{"formula": "YNiGa2", "sg": "R-3m", "case": "constrained to the YNiSi2 lattice", "xc": "r²SCAN", "average distance from each atom to its closest neighbor [Å]": 2.476, "average distance from the Ga site to its 6 nearest neighbors [Å]": 2.490}
{"formula": "1T-TiSe2", "case": "shear strain of +1.5% between the [1-100] and [0001] directions", "xc": "r2SCAN+D3(BJ)", "average distance from each atom to its closest neighbor [Å]": 2.544, "distance from titanium to the closest atom in its first coordination shell [Å]": 2.544, "maximum distance from Ti to its first-shell neighbors [Å]": 2.546}
{"formula": "LaSc2InN4", "sg": "P4/mmm", "case": "constrained to the YSc2InN4 lattice", "xc": "r²SCAN", "average distance from each atom to its closest neighbor [Å]": 2.329, "average distance from the La site to its 6 nearest neighbors [Å]": 2.331}
{"formula": "PbCd4Se5", "sg": "Imm2", "case": "shear strain of +1.8% between the [100] and [010] directions", "xc": "HSE", "average distance from each atom to its closest neighbor [Å]": 2.687, "distance from cadmium to the closest atom in its first coordination shell [Å]": 2.653, "maximum distance from Cd to its first-shell neighbors [Å]": 2.714}